r²SCAN+rVV10 run on metal-ferroelectric-metal stack of (001)-oriented P4mm BaTiO₃ and Pt(001) electrodes at zero bias, 21 cation planes thick, ending in BaO, fcc Pt strained to fit the film, abrupt single-domain model, at the interface that the polarization points toward (remark: not checked against measurements) finished: areal density of Ba(film)–Pt(electrode) contacts = 31.8 per nm², minimum distance between Ba in the film and Pt in the electrode = 3.14 angstrom, average Ba(film)–Pt(electrode) bond length = 3.97 angstrom